gaseous CrO, name: chromium monoxide
functional: CCSD(T)//ωB97X-D3(BJ)
remark: not checked against measurements; spin-contaminated
IE_v: 8.14 eV
vertical first electron affinity: 1.20 eV

gaseous Ni(NMe2), name: (dimethylamido)nickel
functional: B2GP-PLYP-D3(BJ)//ωB97X-D3(BJ)
remark: not checked against measurements; the double hybrid and the other functionals disagree; spin-contaminated; an electronic state is unsure
IE_v: 5.93 eV
adiabatic IP: 5.87 eV

gaseous C2F6, name: hexafluoroethane
functional: ωB97M-V//ωB97X-D3(BJ)
remark: unsure, as CCSD(T) disagrees
IE_v: 14.09 eV

gaseous AsH(OMe), name: hydrido(methoxo)arsenic
functional: r²SCAN-D4//ωB97X-D3(BJ)
remark: not checked against measurements
IE_v: 8.22 eV
adiabatic IP: 8.04 eV
vertical first electron affinity: 0.67 eV
adiabatic EA: 0.95 eV
vertical detachment energy of the anion: 1.13 eV

gaseous Si(CF3)Cl3, name: trichloro(trifluoromethyl)silane
functional: PBE0-D3(BJ)//ωB97X-D3(BJ)
remark: not checked against measurements
IE_v: 11.65 eV
adiabatic IP: 10.62 eV
vertical detachment energy of the anion: 3.01 eV

gaseous GeOCl2, name: dichlorooxogermanium
functional: r²SCAN-D4//ωB97X-D3(BJ)
remark: this method's mean absolute error is over its lab check's limit
IE_v: 10.78 eV

gaseous TiCl3(NMe2), name: trichloro(dimethylamido)titanium
functional: ωB97M-V//ωB97X-D3(BJ)
remark: not checked against measurements
IE_v: 9.40 eV
adiabatic IP: 8.74 eV
vertical first electron affinity: 1.74 eV
adiabatic EA: 2.34 eV
vertical detachment energy of the anion: 2.76 eV

gaseous SiHMe2Cl, name: chlorodimethylsilane
functional: ωB97M-V//ωB97X-D3(BJ)
remark: not checked against measurements
IE_v: 10.81 eV
adiabatic IP: 10.08 eV

gaseous Sn(NEtMe), name: (ethylmethylamido)tin
functional: B2GP-PLYP-D3(BJ)//ωB97X-D3(BJ)
remark: not checked against measurements
IE_v: 6.21 eV
adiabatic IP: 6.05 eV
vertical first electron affinity: 0.41 eV
adiabatic EA: 0.60 eV
vertical detachment energy of the anion: 0.86 eV

gaseous SnMe3(OiPr), name: isopropoxotrimethyltin
functional: B2GP-PLYP-D3(BJ)//ωB97X-D3(BJ)
remark: not checked against measurements
IE_v: 9.04 eV
adiabatic IP: 8.46 eV

gaseous SbH2(OiPr), name: dihydrido(isopropoxo)antimony
functional: PBE0-D3(BJ)//ωB97X-D3(BJ)
remark: not checked against measurements
IE_v: 9.43 eV
adiabatic EA: 0.19 eV
vertical detachment energy of the anion: 1.59 eV

gaseous SnMe3(O2CH), name: (formato)trimethyltin
functional: ωB97M-V//ωB97X-D3(BJ)
remark: not checked against measurements
IE_v: 10.05 eV
adiabatic IP: 8.60 eV
AEA (anion rearranges): 0.05 eV
anion VDE (rearranged anion structure): 2.02 eV

gaseous Cu(NEtMe), name: (ethylmethylamido)copper
functional: CCSD(T)//ωB97X-D3(BJ)
remark: not checked against measurements
IE_v: 6.99 eV
adiabatic IP: 6.72 eV
vertical first electron affinity: 0.76 eV
adiabatic EA: 0.82 eV
vertical detachment energy of the anion: 0.94 eV

gaseous Ti(OMe)3(SMe), name: (methanethiolato)trimethoxotitanium
functional: ωB97M-V//ωB97X-D3(BJ)
remark: not checked against measurements
IE_v: 8.32 eV
adiabatic IP: 7.78 eV
adiabatic EA: 1.05 eV
vertical detachment energy of the anion: 1.71 eV

gaseous GeMe2Br2, name: dibromodimethylgermane
functional: ωB97M-V//ωB97X-D3(BJ)
remark: not checked against measurements
IE_v: 10.18 eV
adiabatic IP: 9.52 eV
adiabatic EA: 0.94 eV
vertical detachment energy of the anion: 2.71 eV

gaseous Zn(NEtMe), name: (ethylmethylamido)zinc
functional: r²SCAN-D4//ωB97X-D3(BJ)
remark: not checked against measurements
IE_v: 7.25 eV
vertical first electron affinity: 1.09 eV
adiabatic EA: 1.32 eV
vertical detachment energy of the anion: 1.59 eV

gaseous SnCl(OH)3, name: chlorotrihydroxotin
functional: ωB97M-V//ωB97X-D3(BJ)
remark: not checked against measurements
IE_v: 11.86 eV
adiabatic IP: 10.75 eV
vertical first electron affinity: 0.37 eV
adiabatic EA: 1.61 eV
vertical detachment energy of the anion: 3.34 eV

gaseous BaO, name: barium monoxide
functional: r²SCAN-D4//ωB97X-D3(BJ)
remark: not checked against measurements
IE_v: 6.81 eV
adiabatic IP: 6.64 eV
vertical first electron affinity: 0.35 eV
adiabatic EA: 0.40 eV
vertical detachment energy of the anion: 0.40 eV

gaseous SiCl(NH2), name: amidochlorosilicon
functional: r²SCAN-D4//ωB97X-D3(BJ)
remark: not checked against measurements
IE_v: 9.24 eV
adiabatic IP: 8.70 eV
adiabatic EA: 0.33 eV
vertical detachment energy of the anion: 1.25 eV

gaseous SnCl4(PMe3), name: tetrachloro(trimethylphosphine)tin
functional: B2GP-PLYP-D3(BJ)//ωB97X-D3(BJ)
remark: not checked against measurements
IE_v: 9.60 eV
first adiabatic ionization energy (cation fragmented but still loosely held together): 8.29 eV
vertical first electron affinity: 0.80 eV
adiabatic EA: 1.92 eV
vertical detachment energy of the anion: 3.33 eV

gaseous TaOF3, name: trifluorooxotantalum
functional: B2GP-PLYP-D3(BJ)//ωB97X-D3(BJ)
remark: not checked against measurements
IE_v: 12.99 eV
adiabatic IP: 12.06 eV
adiabatic EA: 0.87 eV
vertical detachment energy of the anion: 2.19 eV

gaseous ScFCl2, name: dichlorofluoroscandium
functional: r²SCAN-D4//ωB97X-D3(BJ)
remark: not checked against measurements
IE_v: 11.19 eV
adiabatic IP: 10.64 eV
vertical first electron affinity: 1.38 eV
adiabatic EA: 1.57 eV
vertical detachment energy of the anion: 1.83 eV

gaseous Co(C2H4)2, name: bis(ethylene)cobalt
functional: CCSD(T)//ωB97X-D3(BJ)
remark: not checked against measurements
IE_v: 6.33 eV
adiabatic IP: 6.20 eV
adiabatic EA: 0.33 eV
vertical detachment energy of the anion: 0.88 eV

gaseous GeH3(OSiMe3), name: (trimethylsiloxy)germane
functional: r²SCAN-D4//ωB97X-D3(BJ)
remark: not checked against measurements
IE_v: 9.33 eV
adiabatic IP: 8.78 eV

gaseous Ag(PMe3), name: (trimethylphosphine)silver
functional: ωB97M-V//ωB97X-D3(BJ)
remark: not checked against measurements
IE_v: 5.04 eV
adiabatic IP: 4.99 eV
vertical first electron affinity: 0.01 eV
adiabatic electron affinity (optimised anion fragmented but still loosely held together): 0.88 eV
vertical detachment energy (VDE) of the anion as a loosely bound fragment complex: 1.28 eV

gaseous GeBrI3, name: bromotriiodogermane
functional: CCSD(T)//ωB97X-D3(BJ)
IE_v: 9.52 eV

gaseous AsH2(OiPr), name: isopropoxyarsine
functional: r²SCAN-D4//ωB97X-D3(BJ)
remark: not checked against measurements
IE_v: 9.54 eV

gaseous B(OiPr)2, name: diisopropoxoboron
functional: ωB97M-V//ωB97X-D3(BJ)
remark: not checked against measurements
IE_v: 7.38 eV
adiabatic IP: 5.36 eV
vertical first electron affinity: 0.20 eV
adiabatic EA: 0.58 eV
vertical detachment energy of the anion: 0.98 eV

gaseous RuOCl, name: chlorooxoruthenium
functional: B2GP-PLYP-D3(BJ)//ωB97X-D3(BJ)
remark: not checked against measurements; a ground state's spin is unsure; lacks the spin-orbit correction
IE_v: 9.33 eV

gaseous PbS, name: lead monosulfide
functional: CCSD(T)//ωB97X-D3(BJ)
remark: not checked against measurements
IE_v: 9.19 eV
adiabatic IP: 8.87 eV
vertical first electron affinity: 0.90 eV
adiabatic EA: 1.06 eV
vertical detachment energy of the anion: 1.07 eV

gaseous Rh(EtCp)(CO)2, name: dicarbonyl(ethylcyclopentadienyl)rhodium
functional: B2GP-PLYP-D3(BJ)//ωB97X-D3(BJ)
remark: not checked against measurements
IE_v: 7.49 eV
adiabatic IP: 7.31 eV
adiabatic EA: 0.60 eV
vertical detachment energy of the anion: 1.40 eV

gaseous Ru(CO)4(PH3), name: tetracarbonyl(phosphine)ruthenium
functional: r²SCAN-D4//ωB97X-D3(BJ)
remark: not checked against measurements
IE_v: 8.00 eV
adiabatic IP: 7.19 eV